Relaxed structures from a DFT study of Li on Ga's site at the threading edge (a-type) dislocation in GaN (P63mc)

They can include metastable forms and reference structures, such as a clean host or a free molecule. Learned potentials proposed many of the starting structures, and made any amorphous part.

The defect in the dipole's cell (Ga339LiN340), relaxed in r2SCAN:
680
Lattice="27.1054 0 -0.0001 1.511 27.6512 -0.0001 0 0 10.3674" pbc="T T T"
Ga 16.191 1.612 0.001
Ga 19.523 1.554 0.001
Ga 22.862 1.603 0.001
Ga 12.822 1.765 0.001
Ga 26.249 1.751 0.001
Ga 2.555 1.931 0.001
Ga 9.428 1.943 0
Ga 17.882 4.291 -0.001
Ga 21.164 4.279 -0.001
Ga 4.122 4.733 0.002
Ga 7.867 4.751 0.002
Ga 19.523 7.01 0
Ga 17.974 9.802 0.003
Ga 21.076 9.768 0.002
Ga 24.168 9.848 0.001
Ga 14.91 9.943 0.002
Ga 27.196 10.046 0
Ga 11.895 10.132 0.002
Ga 19.521 12.534 0.003
Ga 22.582 12.56 0.001
Ga 16.498 12.69 0.002
Ga 13.502 12.898 0.002
Ga 10.527 13.126 0.001
Ga 7.513 13.289 0
Ga 15.083 15.665 0.003
Ga 12.083 15.866 0.004
Ga 2.89 15.978 0.001
Ga 9.047 16.017 0.003
Ga 5.966 16.059 0.001
Ga 22.413 18.114 0.029
Ga 16.744 18.417 0.005
Ga 25.313 18.483 0.002
Ga 13.709 18.607 0.005
Ga 1.258 18.686 0.001
Ga 10.627 18.748 0.004
Ga 4.37 18.797 0.002
Ga 7.505 18.816 0.003
Ga 12.348 21.447 0.001
Ga 2.642 21.487 0
Ga 9.12 21.54 0.001
Ga 5.888 21.556 0
Ga 21.05 23.706 0.008
Ga 17.541 23.891 0.004
Ga 24.533 23.906 0.014
Ga 14.151 24.075 0.001
Ga 27.939 24.096 0.001
Ga 4.192 24.239 0
Ga 10.811 24.224 0.001
Ga 7.505 24.281 0
Ga 19.352 26.494 0.003
Ga 22.724 26.497 0.002
Ga 15.947 26.658 0.003
Ga 26.137 26.662 0.005
Ga 2.44 26.838 0.002
Ga 12.557 26.835 0.002
Ga 5.833 26.989 0
Ga 9.177 26.988 0
Ga 23.172 21.119 0.063
N 17.975 9.808 1.947
N 21.078 9.771 1.946
N 24.172 9.853 1.944
N 14.906 9.955 1.949
N 11.878 10.148 1.947
N 27.212 10.055 1.943
N 3.036 10.379 1.924
N 8.944 10.421 1.926
N 5.989 10.653 1.901
N 19.522 12.543 1.938
N 22.574 12.568 1.935
N 16.505 12.704 1.944
N 25.581 12.777 1.938
N 13.511 12.92 1.947
N 1.434 13.072 1.936
N 10.534 13.14 1.94
N 4.438 13.297 1.93
N 7.527 13.318 1.931
N 21.028 15.253 1.918
N 18.054 15.422 1.932
N 24.016 15.469 1.929
N 15.091 15.69 1.947
N 26.967 15.79 1.938
N 12.093 15.885 1.946
N 2.883 15.994 1.939
N 9.06 16.035 1.942
N 5.969 16.072 1.941
N 19.607 18.079 1.902
N 22.422 18.112 1.903
N 16.721 18.44 1.946
N 25.337 18.51 1.936
N 13.701 18.624 1.948
N 1.27 18.697 1.942
N 4.376 18.802 1.946
N 7.511 18.822 1.947
N 10.631 18.758 1.948
N 23.36 21.181 1.937
N 15.543 21.298 1.95
N 26.547 21.341 1.948
N 19.521 1.532 1.966
N 16.192 1.586 1.967
N 22.859 1.576 1.967
N 12.821 1.74 1.966
N 26.253 1.726 1.966
N 2.562 1.907 1.968
N 9.425 1.921 1.969
N 5.997 2.083 1.975
N 17.881 4.277 1.961
N 21.165 4.263 1.961
N 24.475 4.334 1.962
N 14.585 4.369 1.962
N 0.734 4.494 1.964
N 11.243 4.533 1.965
N 4.17 4.706 1.973
N 7.82 4.724 1.974
N 19.524 7.005 1.955
N 22.735 7.027 1.954
N 16.321 7.071 1.956
N 25.958 7.142 1.955
N 13.12 7.213 1.957
N 2.095 7.361 1.953
N 9.893 7.413 1.955
N 5.212 7.797 1.952
N 6.781 7.808 1.953
N 18.777 21.112 1.953
N 12.338 21.444 1.955
N 2.663 21.48 1.953
N 5.896 21.548 1.954
N 9.121 21.534 1.955
N 21.027 23.649 1.986
N 17.539 23.859 1.973
N 24.555 23.911 1.974
N 14.15 24.054 1.964
N 27.951 24.079 1.962
N 4.196 24.219 1.961
N 10.815 24.205 1.962
N 7.509 24.264 1.962
N 19.352 26.462 1.973
N 22.714 26.467 1.973
N 15.949 26.626 1.968
N 26.142 26.64 1.968
N 2.443 26.811 1.965
N 12.56 26.808 1.966
N 5.832 26.963 1.967
N 9.183 26.963 1.968
Ga 17.852 0.674 2.594
Ga 21.194 0.675 2.594
Ga 14.476 0.821 2.594
Ga 24.588 0.824 2.595
Ga 0.889 0.997 2.595
Ga 11.087 1 2.595
Ga 4.308 1.167 2.592
Ga 7.682 1.169 2.592
Ga 16.217 3.436 2.593
Ga 19.521 3.38 2.593
Ga 22.833 3.422 2.593
Ga 12.882 3.584 2.593
Ga 26.188 3.563 2.594
Ga 2.485 3.748 2.598
Ga 9.499 3.766 2.597
Ga 5.996 3.964 2.598
Ga 17.908 6.12 2.594
Ga 21.137 6.104 2.593
Ga 14.684 6.214 2.593
Ga 24.377 6.174 2.592
Ga 0.532 6.331 2.591
Ga 11.449 6.376 2.592
Ga 3.82 6.531 2.593
Ga 8.174 6.553 2.594
Ga 19.52 8.842 2.596
Ga 16.399 8.911 2.597
Ga 22.653 8.864 2.595
Ga 25.761 8.979 2.595
Ga 13.323 9.057 2.597
Ga 1.701 9.188 2.596
Ga 10.291 9.247 2.598
Ga 4.611 9.555 2.59
Ga 7.378 9.572 2.59
Ga 17.976 11.637 2.597
Ga 21.06 11.598 2.594
Ga 24.136 11.685 2.593
Ga 14.944 11.797 2.596
Ga 27.152 11.899 2.591
Ga 11.946 11.999 2.594
Ga 3.005 12.202 2.591
Ga 8.973 12.243 2.593
Ga 5.987 12.409 2.592
Ga 19.511 14.352 2.596
Ga 22.582 14.383 2.587
Ga 16.5 14.533 2.594
Ga 25.578 14.613 2.588
Ga 13.527 14.768 2.594
Ga 1.431 14.906 2.59
Ga 10.531 14.972 2.594
Ga 4.442 15.103 2.593
Ga 7.506 15.123 2.594
Ga 21.076 17.037 2.583
Ga 18.06 17.22 2.592
Ga 23.969 17.308 2.564
Ga 15.141 17.533 2.596
Ga 26.908 17.631 2.588
Ga 12.123 17.722 2.594
Ga 2.847 17.818 2.591
Ga 5.947 17.894 2.593
Ga 9.054 17.859 2.594
Ga 17.017 20.262 2.585
Ga 24.998 20.346 2.556
Ga 13.883 20.454 2.588
Ga 28.192 20.52 2.584
Ga 4.296 20.629 2.588
Ga 10.702 20.589 2.59
Ga 7.504 20.651 2.59
Ga 19.21 22.934 2.604
Ga 22.906 22.896 2.597
Ga 15.779 23.124 2.592
Ga 26.303 23.157 2.584
Ga 2.554 23.308 2.588
Ga 12.441 23.278 2.59
Ga 5.862 23.381 2.59
Ga 9.147 23.369 2.59
Ga 21.04 25.55 2.593
Ga 17.611 25.71 2.591
Ga 24.473 25.731 2.596
Ga 14.212 25.892 2.593
Ga 27.882 25.908 2.593
Ga 10.84 26.048 2.592
Ga 4.165 26.058 2.591
Ga 7.506 26.107 2.591
Ga 19.822 19.748 2.663
Li 22.496 19.761 2.762
N 17.911 6.125 4.547
N 21.129 6.112 4.547
N 14.709 6.215 4.546
N 24.351 6.18 4.545
N 0.45 6.322 4.542
N 11.534 6.363 4.543
N 3.563 6.489 4.522
N 8.438 6.509 4.523
N 19.516 8.839 4.54
N 16.401 8.903 4.54
N 22.645 8.859 4.538
N 13.34 9.041 4.539
N 25.744 8.967 4.536
N 1.663 9.167 4.532
N 10.333 9.223 4.535
N 4.539 9.54 4.502
N 7.454 9.556 4.503
N 17.966 11.626 4.535
N 21.057 11.589 4.533
N 24.142 11.67 4.531
N 14.938 11.782 4.537
N 27.158 11.882 4.532
N 11.943 11.979 4.538
N 3.003 12.195 4.523
N 8.979 12.236 4.525
N 5.989 12.373 4.512
N 19.497 14.339 4.526
N 22.588 14.364 4.519
N 16.494 14.525 4.532
N 25.588 14.597 4.527
N 13.52 14.749 4.539
N 1.44 14.892 4.529
N 10.525 14.961 4.535
N 4.451 15.085 4.528
N 7.5 15.106 4.53
N 21.028 17.002 4.502
N 18.084 17.242 4.517
N 23.979 17.288 4.505
N 15.156 17.52 4.54
N 26.909 17.614 4.531
N 12.126 17.711 4.541
N 2.849 17.809 4.535
N 5.947 17.887 4.537
N 9.052 17.85 4.539
N 20.261 19.868 4.519
N 17.154 20.251 4.538
N 24.907 20.309 4.532
N 13.92 20.452 4.548
N 28.163 20.523 4.544
N 4.288 20.635 4.545
N 10.711 20.59 4.547
N 7.503 20.655 4.546
N 17.847 0.699 4.561
N 21.197 0.702 4.561
N 14.473 0.847 4.557
N 24.586 0.853 4.558
N 0.888 1.027 4.559
N 11.087 1.024 4.559
N 4.314 1.201 4.563
N 7.677 1.2 4.563
N 19.52 3.397 4.554
N 22.831 3.442 4.554
N 16.217 3.453 4.554
N 12.889 3.6 4.554
N 26.18 3.583 4.554
N 2.472 3.763 4.562
N 9.513 3.777 4.562
N 5.997 4.024 4.574
N 21.809 19.867 4.573
N 19.217 22.94 4.574
N 22.851 22.975 4.574
N 15.793 23.128 4.56
N 26.289 23.172 4.555
N 2.55 23.329 4.552
N 12.446 23.291 4.555
N 5.862 23.399 4.552
N 9.148 23.384 4.552
N 21.032 25.586 4.57
N 17.609 25.738 4.559
N 24.467 25.76 4.564
N 14.212 25.915 4.558
N 27.881 25.938 4.557
N 4.169 26.088 4.557
N 7.507 26.13 4.556
N 10.837 26.073 4.558
Ga 4.885 7.715 5.086
Ga 7.111 7.73 5.087
Ga 16.19 1.613 5.185
Ga 19.523 1.555 5.185
Ga 22.862 1.603 5.185
Ga 12.821 1.766 5.184
Ga 26.249 1.752 5.185
Ga 2.556 1.931 5.184
Ga 9.428 1.943 5.184
Ga 5.996 2.118 5.181
Ga 17.882 4.291 5.183
Ga 21.164 4.279 5.183
Ga 14.592 4.384 5.181
Ga 24.468 4.352 5.181
Ga 0.713 4.507 5.179
Ga 11.263 4.543 5.178
Ga 4.122 4.733 5.185
Ga 7.867 4.751 5.185
Ga 19.523 7.01 5.183
Ga 22.722 7.033 5.182
Ga 16.333 7.072 5.183
Ga 25.913 7.145 5.18
Ga 13.166 7.209 5.18
Ga 1.947 7.353 5.18
Ga 10.042 7.401 5.181
Ga 17.973 9.801 5.187
Ga 21.076 9.768 5.186
Ga 24.168 9.849 5.185
Ga 14.91 9.943 5.186
Ga 27.196 10.047 5.184
Ga 11.895 10.132 5.186
Ga 3.012 10.378 5.179
Ga 8.968 10.418 5.18
Ga 5.99 10.576 5.168
Ga 19.52 12.534 5.189
Ga 22.582 12.561 5.185
Ga 16.497 12.689 5.187
Ga 25.588 12.768 5.182
Ga 13.502 12.898 5.186
Ga 1.442 13.062 5.181
Ga 10.527 13.126 5.185
Ga 4.45 13.269 5.182
Ga 7.513 13.289 5.183
Ga 21.041 15.244 5.188
Ga 18.055 15.411 5.189
Ga 24.016 15.473 5.176
Ga 15.082 15.664 5.188
Ga 26.973 15.774 5.18
Ga 12.082 15.866 5.188
Ga 2.89 15.978 5.184
Ga 9.046 16.017 5.187
Ga 5.966 16.059 5.185
Ga 19.649 18.066 5.207
Ga 22.41 18.12 5.175
Ga 16.738 18.416 5.195
Ga 25.31 18.486 5.175
Ga 13.707 18.607 5.19
Ga 1.257 18.687 5.183
Ga 10.627 18.748 5.188
Ga 4.37 18.797 5.185
Ga 7.505 18.816 5.186
Ga 18.844 21.13 5.203
Ga 23.173 21.136 5.169
Ga 15.585 21.289 5.186
Ga 26.474 21.329 5.174
Ga 12.346 21.447 5.184
Ga 2.641 21.486 5.181
Ga 9.119 21.54 5.184
Ga 5.887 21.556 5.183
Ga 21.05 23.71 5.2
Ga 17.536 23.901 5.194
Ga 24.538 23.915 5.191
Ga 14.149 24.076 5.187
Ga 27.939 24.096 5.184
Ga 4.192 24.239 5.183
Ga 10.811 24.224 5.185
Ga 7.505 24.281 5.184
Ga 19.351 26.496 5.186
Ga 22.723 26.499 5.187
Ga 15.946 26.66 5.187
Ga 26.139 26.665 5.188
Ga 2.44 26.838 5.185
Ga 12.556 26.835 5.185
Ga 5.833 26.989 5.183
Ga 9.176 26.988 5.184
N 19.522 1.532 7.15
N 12.819 1.744 7.15
N 26.252 1.725 7.15
N 17.881 4.277 7.145
N 21.166 4.263 7.145
N 24.475 4.334 7.145
N 14.586 4.37 7.146
N 0.733 4.494 7.148
N 11.243 4.534 7.149
N 19.524 7.006 7.139
N 22.735 7.028 7.138
N 16.322 7.072 7.14
N 25.957 7.143 7.139
N 13.12 7.213 7.141
N 2.095 7.361 7.136
N 9.893 7.413 7.138
N 5.212 7.797 7.136
N 6.781 7.808 7.137
N 17.976 9.812 7.132
N 21.078 9.774 7.13
N 24.172 9.856 7.128
N 14.906 9.955 7.133
N 11.878 10.147 7.131
N 27.212 10.055 7.126
N 3.036 10.378 7.108
N 8.944 10.421 7.109
N 5.989 10.652 7.085
N 19.525 12.554 7.122
N 22.573 12.577 7.119
N 16.504 12.704 7.128
N 25.581 12.775 7.121
N 13.51 12.918 7.131
N 1.435 13.07 7.12
N 10.534 13.139 7.124
N 4.438 13.296 7.114
N 7.527 13.317 7.115
N 21.035 15.284 7.105
N 18.048 15.427 7.12
N 24.02 15.47 7.11
N 15.087 15.687 7.131
N 26.97 15.786 7.121
N 12.09 15.883 7.13
N 2.884 15.993 7.122
N 9.059 16.034 7.126
N 5.969 16.071 7.124
N 19.575 18.111 7.102
N 22.485 18.117 7.091
N 16.7 18.443 7.131
N 25.356 18.501 7.115
N 13.691 18.623 7.132
N 1.279 18.697 7.124
N 4.38 18.802 7.129
N 7.51 18.822 7.131
N 10.626 18.758 7.132
N 18.594 21.156 7.121
N 23.457 21.178 7.106
N 15.504 21.297 7.137
N 26.569 21.341 7.127
N 12.324 21.446 7.138
N 2.672 21.482 7.134
N 5.897 21.549 7.137
N 9.117 21.535 7.138
N 14.143 24.059 7.147
N 27.952 24.079 7.145
N 4.197 24.22 7.145
N 10.813 24.207 7.146
N 7.508 24.265 7.145
N 2.442 26.811 7.149
N 12.558 26.811 7.149
N 16.192 1.588 7.151
N 22.859 1.575 7.15
N 2.562 1.907 7.152
N 9.424 1.922 7.152
N 5.997 2.084 7.159
N 4.17 4.706 7.157
N 7.819 4.725 7.158
N 21.025 23.644 7.172
N 17.52 23.885 7.158
N 24.554 23.901 7.155
N 19.351 26.464 7.157
N 22.714 26.463 7.157
N 15.944 26.635 7.151
N 26.14 26.636 7.152
N 5.832 26.964 7.151
N 9.182 26.964 7.151
Ga 19.928 19.939 7.678
Ga 22.156 19.94 7.68
Ga 17.852 0.675 7.777
Ga 21.195 0.673 7.778
Ga 14.474 0.826 7.778
Ga 24.587 0.821 7.779
Ga 0.889 0.997 7.779
Ga 11.086 1.001 7.778
Ga 4.308 1.167 7.776
Ga 7.681 1.169 7.776
Ga 16.217 3.437 7.777
Ga 19.522 3.38 7.777
Ga 22.833 3.421 7.777
Ga 12.881 3.586 7.777
Ga 26.188 3.563 7.777
Ga 2.484 3.748 7.781
Ga 9.499 3.767 7.781
Ga 5.995 3.964 7.782
Ga 17.908 6.12 7.777
Ga 21.137 6.105 7.777
Ga 14.685 6.215 7.777
Ga 24.377 6.175 7.776
Ga 0.531 6.331 7.775
Ga 11.448 6.376 7.776
Ga 3.82 6.531 7.776
Ga 8.174 6.553 7.778
Ga 19.52 8.844 7.779
Ga 16.401 8.913 7.78
Ga 22.652 8.865 7.779
Ga 25.76 8.979 7.779
Ga 13.323 9.057 7.781
Ga 1.701 9.187 7.78
Ga 10.291 9.247 7.781
Ga 4.611 9.555 7.773
Ga 7.378 9.571 7.774
Ga 17.979 11.643 7.78
Ga 21.06 11.602 7.778
Ga 24.134 11.688 7.776
Ga 14.944 11.797 7.78
Ga 27.152 11.898 7.775
Ga 11.946 11.999 7.778
Ga 3.006 12.201 7.775
Ga 8.972 12.242 7.777
Ga 5.987 12.409 7.775
Ga 19.515 14.369 7.777
Ga 22.579 14.393 7.773
Ga 16.499 14.535 7.778
Ga 25.58 14.608 7.771
Ga 13.525 14.766 7.778
Ga 1.433 14.903 7.774
Ga 10.529 14.971 7.777
Ga 4.443 15.101 7.777
Ga 7.505 15.122 7.778
Ga 21.048 17.08 7.761
Ga 18.06 17.242 7.776
Ga 24.013 17.289 7.771
Ga 15.134 17.532 7.779
Ga 26.927 17.624 7.772
Ga 12.117 17.72 7.778
Ga 2.854 17.816 7.776
Ga 5.948 17.893 7.776
Ga 9.052 17.858 7.777
Ga 16.994 20.264 7.783
Ga 25.069 20.316 7.774
Ga 13.866 20.454 7.773
Ga 28.21 20.52 7.769
Ga 4.3 20.629 7.773
Ga 10.695 20.589 7.774
Ga 7.503 20.651 7.774
Ga 19.174 22.921 7.78
Ga 22.911 22.922 7.788
Ga 15.771 23.122 7.77
Ga 26.311 23.154 7.77
Ga 2.556 23.309 7.772
Ga 12.438 23.278 7.773
Ga 5.862 23.382 7.774
Ga 9.145 23.37 7.774
Ga 21.035 25.548 7.777
Ga 17.605 25.721 7.779
Ga 24.472 25.728 7.78
Ga 14.21 25.895 7.776
Ga 27.883 25.908 7.777
Ga 10.839 26.05 7.775
Ga 4.166 26.059 7.775
Ga 7.506 26.108 7.775
N 17.847 0.698 9.745
N 21.197 0.701 9.744
N 14.474 0.846 9.742
N 24.586 0.851 9.742
N 0.888 1.026 9.743
N 11.088 1.024 9.743
N 4.314 1.201 9.747
N 7.677 1.2 9.747
N 19.52 3.396 9.738
N 22.831 3.442 9.738
N 16.217 3.453 9.738
N 12.889 3.599 9.739
N 26.179 3.583 9.738
N 2.472 3.763 9.745
N 9.514 3.777 9.746
N 17.912 6.125 9.731
N 21.129 6.111 9.73
N 14.709 6.215 9.73
N 24.351 6.179 9.729
N 0.45 6.322 9.725
N 11.534 6.363 9.727
N 3.563 6.489 9.706
N 8.438 6.509 9.707
N 19.516 8.839 9.723
N 16.401 8.903 9.724
N 22.645 8.859 9.722
N 13.34 9.041 9.723
N 25.744 8.967 9.719
N 1.664 9.167 9.715
N 10.333 9.223 9.718
N 4.539 9.54 9.686
N 7.454 9.556 9.687
N 17.967 11.626 9.718
N 21.057 11.588 9.716
N 24.143 11.669 9.714
N 14.938 11.782 9.721
N 27.158 11.881 9.716
N 11.943 11.979 9.722
N 3.003 12.194 9.707
N 8.979 12.236 9.709
N 5.989 12.373 9.696
N 19.5 14.339 9.706
N 22.59 14.363 9.703
N 16.494 14.525 9.717
N 25.588 14.596 9.71
N 13.52 14.749 9.723
N 1.441 14.891 9.713
N 10.525 14.961 9.719
N 4.451 15.085 9.712
N 7.5 15.106 9.713
N 21.041 17.002 9.671
N 18.088 17.24 9.707
N 23.983 17.286 9.696
N 15.158 17.52 9.725
N 26.912 17.612 9.715
N 12.127 17.711 9.726
N 2.85 17.809 9.719
N 5.947 17.887 9.721
N 9.052 17.85 9.723
N 20.256 19.848 9.728
N 21.816 19.86 9.711
N 17.158 20.255 9.747
N 24.918 20.304 9.728
N 13.92 20.452 9.735
N 28.167 20.523 9.728
N 4.289 20.635 9.729
N 10.711 20.59 9.732
N 7.504 20.655 9.73
N 22.847 22.956 9.749
N 15.792 23.129 9.741
N 26.289 23.171 9.738
N 2.551 23.329 9.736
N 12.446 23.291 9.739
N 5.862 23.399 9.735
N 9.148 23.384 9.736
N 17.61 25.735 9.748
N 24.465 25.754 9.747
N 14.213 25.915 9.742
N 27.881 25.937 9.741
N 4.169 26.088 9.741
N 7.507 26.13 9.74
N 10.837 26.073 9.742
N 5.997 4.024 9.758
N 19.216 22.933 9.754
N 21.033 25.584 9.753
Ga 4.885 7.715 10.27
Ga 7.111 7.73 10.271
Ga 19.663 18.087 10.339
Ga 5.996 2.118 10.365
Ga 14.592 4.383 10.365
Ga 24.468 4.352 10.365
Ga 0.713 4.507 10.363
Ga 11.263 4.543 10.362
Ga 22.722 7.032 10.366
Ga 16.333 7.072 10.366
Ga 25.913 7.145 10.364
Ga 13.166 7.209 10.364
Ga 1.947 7.352 10.364
Ga 10.043 7.401 10.364
Ga 3.012 10.378 10.363
Ga 8.969 10.417 10.364
Ga 5.99 10.576 10.351
Ga 25.588 12.768 10.366
Ga 1.442 13.062 10.365
Ga 4.45 13.269 10.366
Ga 21.042 15.249 10.366
Ga 18.059 15.413 10.365
Ga 24.017 15.471 10.366
Ga 26.974 15.773 10.365
Ga 18.897 21.105 10.362
Ga 15.591 21.29 10.361
Ga 26.477 21.33 10.366
